Computed values

formula; case; method; remark; In 3d BE shift vs. mean In BE of the defect-free film [eV]
non-crystalline InGaZnO4; "In atom (neighbours O at 2.11, 2.16, 2.17, 2.19 and 2.30 Å; nearest metal Zn at 3.09 Å), non-defective cell, melt-quench realization 7"; HSE06 ΔSCF on r²SCAN geometries; "not checked against measurements; a learned potential made the glass"; 0.61